short-circuited Pd(111)/Hf0.5Zr0.5O2(111)/Pd(111) capacitor with the film in the ferroelectric Pca2_1 phase, 6 cation planes thick, ordered alloy, fcc Pd strained to fit the film, abrupt single-domain model, polarization counted from cubic fluorite, at the interface that the polarization points toward by r2SCAN+rVV10 (remark: not checked against measurements) → areal density of contacts from the film's Hf to the electrode's Pd 13.3 per nm², shortest length of contacts from the film's Hf to the electrode's Pd 2.87 Å, mean length of contacts from the film's Hf to the electrode's Pd 3.25 Å
a-InGaZnO4 with interstitial H, 168-atom model no. 6 by r2SCAN + transition-state theory (remark: a learned potential made the glass; the activation energy is too high, to judge by measurements) → log10 of the defect's diffusivity in cm²/s (charge +1, at 100 °C) -20.1, log10 of the defect's diffusivity in cm²/s (charge +1, at 200 °C) -16.2, log10 of the defect's diffusivity in cm²/s (charge +1, at 300 °C) -13.7, log10 of the defect's diffusivity in cm²/s (charge +1, at 400 °C) -11.9
clean InP(110) surface, F atom (bonded to In of the surface) of reacted XeF2 (split into Xe (with no bond to the surface), F (on P) and F (on In)), surface concentration Γ = 0.68 nm⁻² by HSE06 ΔSCF on r2SCAN+rVV10 geometries (remark: its lab check passed, but had no case like this; other products may be lower) → core-level F 1s binding energy (from the vacuum level of the adsorbate-free surface, calibrated to one measured line) 687.35 eV
reaction 4 [Al(N(CH3)2)3]2(g) + Ta(CH3)3Cl2(g) → Al3Ta(s) + 3 Al(N(CH3)2)2(CH3)(g) + 2 Al(N(CH3)2)2Cl(g) + 7 HN(CH3)2(g) + 7 CH3NCH2(g) by ωB97M-V with measured sublimation enthalpies and rev-vdW-DF2's formation energy of the solid (remark: this method missed its lab check) → reaction enthalpy at 298 K 17.53 eV
antipolar orthorhombic (Pbca) HfO2 with Sr on 3.12% of the cation sites and compensating vacancies on 1.56% of the O sites, clamped to the polar phase's (111) plane at -2% biaxial strain, in its own lowest orientation, one quasi-random Hf31SrO63 cell by r2SCAN+rVV10 (remark: not checked against measurements) → energy relative to the polar Pca21 film -28.1 meV per formula unit
gas-phase dissociative electron attachment e⁻ + SiMe2(SH) → SiMe(SH) + CH3⁻ by ωB97M-V//ωB97X-D3(BJ) (remark: not checked against measurements) → thermochemical threshold energy at 0 K 2.06 eV
N-doped amorphous In-Zn-O (one N_O, In:Zn = 1:2), original O-site coordination: 1 Zn + 3 In at 1.96, 2.22, 2.23 and 2.26 Å, respectively by DD-PBE0 (remark: a learned potential made the glass; not checked against measurements, and a related check on crystals missed; a single hole may be bound too weakly; one site in one model) → effective correlation energy U -0.02 eV
Mg substituting for one Si atom at a depth of 3.1 Å in Si-terminated C54 TiSi2(111), lattice parameters a < b < c by r2SCAN+rVV10 on rescaled rev-vdW-DF2 geometries (remark: the same calculation in rev-vdW-DF2 missed its lab check on pure metals; the clean surface is partly reconstructed) → substitution energy (Mg taken from solid Mg, Si returned to solid Si) 1.16 eV, segregation energy (from the like site 4.4 Å deep, negative if this site is favored) -0.22 eV
gas-phase dissociative electron attachment e⁻ + Hf(OiPr) → Hf + OiPr⁻ by PBE0-D3(BJ)//ωB97X-D3(BJ) (remark: not checked against measurements; an atom's spin-orbit lowering may be too small) → thermochemical threshold energy at 0 K 3.56 eV
transition state of the gas-phase oxidative addition Rh(acac)(cod) + HCl → RhH(acac)(cod)Cl, singlet path; acac: acetylacetonate, cod: 1,5-cyclooctadiene by ωB97X-D3(BJ) → Cl-H distance (breaking bond) 1.66 Å, Cl-H Mayer bond order (breaking bond) 0.40, Rh-Cl distance (forming bond) 2.48 Å, Rh-Cl Mayer bond order (forming bond) 0.58, Rh-H distance (forming bond) 1.59 Å, Rh-H Mayer bond order (forming bond) 0.54
bare Ru(0001) surface, Xe atom (bonded to Ru of the surface) of reacted XeF2 (split into Xe (on Ru) and 2 × F (on Ru)), surface concentration Γ = 0.99 nm⁻² by RPBE ΔSCF on r2SCAN+rVV10 geometries (remark: its lab check passed, but had no case like this; other products may be lower) → core-level Xe 3d5/2 binding energy (from the Fermi level, calibrated to one measured line) 670.14 eV
polar orthorhombic (Pca21) HfO2 with Zr on 50% of the cation sites, with the dopants filling adjacent cation planes in turn, normal to the polar phase's a axis, stress-free, Hf16Zr16O64 cell, single domain, axis 1 the long one and 3 along the polarization as counted from fluorite by DFT (LDA) (remark: not checked against measurements) → elastic constant C44 92 GPa, elastic constant C55 99 GPa, elastic constant C66 138 GPa
amorphous In-Ga-Zn oxide (In:Ga:Zn = 4:1:1), In atom (bonded to 6 O; 3.73 Å from the defect) at an O vacancy holding one H (charge -1; as H on metal; the missing O was bonded to 2 In and 1 Ga; nearest metals In at 1.7 Å, In at 1.8 Å, In at 2.1 Å, In at 3.0 Å and In at 3.6 Å) by HSE06 on r2SCAN geometries (remark: such values missed their lab check, which had only other elements; a learned potential made the glass; it may ionize in a larger cell; metals trap two of the electrons, and in HSE06 such forms are almost never as stable as charge +1) → quadrupole coupling C_Q of ¹¹⁵In -141 MHz
B-Ta2O5 (space group C2/c), In on Ta's site by DFT-HSE06 → emission width at 300 K (electron capture at charge -1) 0.79 eV
SrRuO3/t-BaTiO3 (P4mm)/SrRuO3 (001) junction with SrO-terminated electrodes at zero bias (short circuit), 17 cation planes thick, ending in TiO2, cubic perovskite SrRuO3 strained to fit the film, abrupt single-domain model, with Hf in place of all the outermost cations at its top interface, polarized toward the top interface by r2SCAN+rVV10 (remark: the same calculation in HSE06 missed its lab check) → electron barrier (interface that the polarization points away from) 1.13 eV, electron barrier (interface that the polarization points toward) 0.42 eV, hole barrier (interface that the polarization points away from) 1.08 eV, hole barrier (interface that the polarization points toward) 1.78 eV
gas-phase reaction e + Nb(NH2) → Nb⁺ + NH2 + 2e by B2GP-PLYP-D3(BJ)//ωB97X-D3(BJ) (remark: not checked against measurements; an atom's spin-orbit lowering may be too small) → thermochemical threshold energy at 0 K 10.58 eV
amorphous mixed oxide of indium, gallium and zinc in the atomic proportions 1:3:6, O atom (bonded to 1 In and 3 Zn; 3.09 Å from the defect) at an O vacancy holding one H (charge +1; as H on metal; the missing O was bonded to 1 Ga and 3 Zn; nearest metals Zn at 1.7 Å, Zn at 1.9 Å, Zn at 2.2 Å, Ga at 2.9 Å and Zn at 2.9 Å) by DFT-r2SCAN (remark: such values missed their lab check; a learned potential made the glass; the sign means little, as η is near 1) → quadrupole coupling C_Q of ¹⁷O -1.88 MHz, field-gradient asymmetry η 0.94
TiBr4 adsorbed on hydroxylated monoclinic ZrO2(-111), with 4.5 bridging OH per nm², coverage 0.75 per nm², intact by HSE06-D3//r2SCAN+rVV10 (remark: not checked against measurements; a bond of the surface opens) → adsorption energy (negative if bound) -3.41 eV
TiAlN2 (space group I41/amd), H migration by the interstitial mechanism by DFT-r2SCAN (remark: not checked against measurements) → migration barrier for diffusion in three dimensions (without zero-point energy) 0.50 eV, migration barrier for diffusion in three dimensions (with zero-point energy) 0.40 eV
F-doped amorphous In-Ga-O (one F_O, In:Ga = 1:1), n-type limit (EF at the CBM), chemical potentials set by ½F2 and ½O2, original first shell of the O site: Ga at 1.83 Å, In at 2.09 and 2.10 Å by HSE06 (relaxed in HSE06) (remark: a learned potential made the glass; not checked against measurements; one site in one model) → formation energy (charge +1) -0.52 eV
bulk diffusion of In in fcc Cu by RPBE (remark: the same calculation in r2SCAN missed its lab check) → energy of the substitutional In above the most stable state of In there 0.00 eV, energy of the pair of substitutional In and a vacancy on Cu sites above the most stable state of In there 0.75 eV
Al (space group Fm-3m), As on Al's site at the coherent twin boundary on (111) by r2SCAN (VASP) → Bader charge of As (on the site nearest the fault plane) -1.5 e, shortest As-Al distance (on the site nearest the fault plane) 2.845 Å, displacement of As off its site (on the site nearest the fault plane) 0.00 Å, Bader charge of As (far from the fault) -1.5 e, shortest As-Al distance (far from the fault) 2.847 Å, displacement of As off its site (far from the fault) 0.00 Å
a single Cu adatom on W(110) with Mn in a quarter of its top layer by transition-state theory on RPBE with PBEsol's prefactor (remark: not checked against measurements; the added element's arrangement is assumed) → rate per path of hopping in the easiest direction (25 °C) 1e+07 s⁻¹, rate per path of hopping in the easiest direction (100 °C) 1.2e+08 s⁻¹, rate per path of hopping in the easiest direction (250 °C) 1.9e+09 s⁻¹, rate per path of hopping in the easiest direction (400 °C) 8.8e+09 s⁻¹
hydroxylated monoclinic HfO2(-111), with 2.3 terminal OH and 2.3 bridging OH per nm², surface Hf atom (bonded to 6 O, and to O of the adsorbate; 1.8 Å below the adsorbate-free surface's top heavy atom; one of 2 alike) beside reacted hexafluoroacetylacetone (enol) (split into C5HF6O2 (on Hf) and H (on O)), coverage 0.76 per nm² by HSE06 ΔSCF on r2SCAN+rVV10 geometries (remark: its lab check passed, but had no case like this; other products may be lower; less sure for a transition metal in a compound) → core-level Hf 4f7/2 binding-energy shift (relative to the substrate's own line) 0.16 eV
the gas-phase reaction Ge(Me-amd)2 + H2O → Ge(OH)(Me-amd) + HMe-amd, Me-amd: N,N'-dimethylacetamidinato by CCSD(T)//PBE0-D3(BJ) (remark: not checked against measurements) → reaction enthalpy at 298 K -10.4 kJ/mol
Hacac adsorbed on Si-terminated CoSi2(111), Hacac: acetylacetone (enol) by r2SCAN+rVV10//rev-vdW-DF2 (remark: the same calculation in rev-vdW-DF2 missed its lab check on binding energies) → harmonic free energy of adsorption at 10 Pa (200 °C) 0.31 eV, harmonic free energy of adsorption at 10 Pa (300 °C) 0.62 eV, harmonic free energy of adsorption at 10 Pa (400 °C) 0.91 eV
first intermediate for Ge-Sn bond breaking with aqueous HF2⁻ as the etching species (GeSn represented by the GeF3-SnH3 cluster), 3 further explicit waters, etchant at 1 mol/L, associative path; at this point: adduct by B3LYP-D4/C-PCM → Ge-Sn distance (bond to the leaving group) 2.634 Å
D022 Al3Hf, (111)-oriented D0_22 single crystal, current in the (111) plane at 90° to [1-10], completely diffuse boundary scattering at the surfaces by r2SCAN + a Boltzmann size-effect model (remark: not checked against measurements; its bulk resistivity comes from a calculation that missed its lab check) → square-wire resistivity at 295 K (5 nm wide) 40.1 μΩ cm, square-wire resistivity at 295 K (10 nm wide) 24.9 μΩ cm, square-wire resistivity at 295 K (20 nm wide) 17.2 μΩ cm
gas-phase dissociative ionization e⁻ + AlMe(SiH3) → Al(SiH3)⁺ + CH3 + 2 e⁻ by PBE0-D3(BJ)//ωB97X-D3(BJ) (remark: not checked against measurements) → thermochemical threshold energy at 0 K 9.48 eV
O vacancy near the interface between amorphous HfO2 and monolayer WS2, HfO2 on top, distance to interface 1 = 4.2 Å, in a-HfO2, Hf coordination number 3 by HISS (remark: one site in one model; a lower structure may be missing; the same calculation in HSE06 missed its lab check) → effective correlation energy U (charge +1) -0.01 eV
amorphous In-Ga-Zn oxide (In:Ga:Zn = 2:1:1), O atom (bonded to 1 In, 1 Ga and 2 Zn at 1.88 to 2.23 Å), defect-free, quenched sample 5 by r2SCAN with semicore states (remark: such values missed their lab check; a learned potential made the glass; the sign means little, as η is near 1) → quadrupole coupling C_Q of ¹⁷O 1.23 MHz
sublimation Ga2(C5H10N)2H4(s) → Ga2(C5H10N)2H4(g) (C5H10N has SMILES C1CC[N-]CC1), molecular solid crystallizing in P21/c, primitive cell containing 2 formula units by r2SCAN+rVV10//rev-vdW-DF2 (remark: the same calculation in rev-vdW-DF2 missed its lab check on differences between like compounds) → static sublimation energy (no vibrations) 104.5 kJ/mol, sublimation enthalpy at 298 K 100.0 kJ/mol